Task: estimate the DFT-r2SCAN result for LuInSi2O7 (C2).
Answer: harmonic mean of the directional hole effective masses 3.059 m0